1T-zirconium(IV) sulfide by r²SCAN, of the electrons alone, at long wavelengths -> double refraction 0.840, refractive index 2.845; vs measured: refractive index 3.14 (at 589 nm, middle principal value)
orthorhombic ZrSnTe4 (space group Cmc2_1) by r²SCAN, of the electrons alone, at long wavelengths -> double refraction 0.804, refractive index 3.570
monoclinic TlCa2AsTe4 (space group Cm) by r²SCAN, of the electrons alone, at long wavelengths -> double refraction 0.529, refractive index 3.938
Ba2LaSbO6 (space group R-3) by HSE06, of the electrons alone, at long wavelengths -> double refraction 0.019, refractive index 1.960
rhombohedral Rb2KTlCl4 (space group R3m) by r²SCAN, of the electrons alone, at long wavelengths -> double refraction 0.012, refractive index 1.754
orthorhombic sodium metaborate (space group Cmc2_1) by r²SCAN, of the electrons alone, at long wavelengths -> double refraction 0.131, refractive index 1.474; vs measured: NaBO2 (R-3c): refractive index 1.461 (at 589 nm, least principal value)
Ge2TeI2 (space group R-3m) by r²SCAN, of the electrons alone -> double refraction 1.322, refractive index 3.693
Cs3Bi2Cl9 (space group P-3m1) by r²SCAN, of the electrons alone, at long wavelengths -> double refraction 0.002, refractive index 1.820
cubic Cs2LiBiF6 (space group Fm-3m) by HSE06, of the electrons alone, at long wavelengths -> double refraction 0.000, refractive index 1.560
cubic Rb2LiYF6 (space group Fm-3m) by HSE06, of the electrons alone, at long wavelengths -> double refraction 0.000, refractive index 1.440
triclinic HgVO3 (space group P-1) by r²SCAN, of the electrons alone, at long wavelengths -> double refraction 0.462, refractive index 2.406
PbSnCl4 (space group P21/m) by r²SCAN, of the electrons alone, at long wavelengths -> double refraction 0.124, refractive index 2.190
monoclinic sodium hydroxide (space group P2_1/c) by r²SCAN, of the electrons alone, at long wavelengths -> double refraction 0.034, refractive index 1.518; vs measured: NaOH (orthorhombic, Cmcm): refractive index 1.457 (at 589 nm, least principal value)
monoclinic ZrSn2S6 (space group C2/m) by r²SCAN, of the electrons alone, at long wavelengths -> double refraction 0.684, refractive index 2.713
LiAgGe2Te3 (space group R3m) by r²SCAN, of the electrons alone, at long wavelengths -> double refraction 1.046, refractive index 5.120
orthorhombic bismuth(III) selenide by r²SCAN, of the electrons alone, at long wavelengths -> double refraction 0.760, refractive index 3.898
orthorhombic TlPb2InS4 (space group Cmmm) by r²SCAN, of the electrons alone, at long wavelengths -> double refraction 0.210, refractive index 3.396
orthorhombic RbNaZnTe2 (space group Cmc2_1) by r²SCAN, of the electrons alone -> double refraction 0.442, refractive index 2.107
Ga2S3 (space group C2/c) by r²SCAN, of the electrons alone -> double refraction 0.209, refractive index 2.359; vs measured: Ga2S3 (β, monoclinic, Cc): size of the birefringence 0.0239 (single crystal)
Bi3CdO5I (space group P21) by r²SCAN, of the electrons alone, at long wavelengths -> double refraction 0.094, refractive index 2.327
KVO3 (space group P4mm) by r²SCAN, of the electrons alone, at long wavelengths -> double refraction 0.988, refractive index 2.512; vs measured: KVO3 (Pbcm): size of the birefringence 0.142, refractive index 1.72 (at 589 nm, least principal value)
α-arsenic selenide by r²SCAN, of the electrons alone, at long wavelengths -> double refraction 0.717, refractive index 3.011; vs measured: refractive index 2.966 (monoclinic, single crystal, at 632 nm, principal index n2, smaller of two listed)
beta-hafnium nitride bromide by r²SCAN, of the electrons alone, at long wavelengths -> double refraction 0.273, refractive index 2.303
monoclinic Ba2LaN2Cl (space group Pc) by r²SCAN, of the electrons alone, at long wavelengths -> double refraction 0.191, refractive index 2.399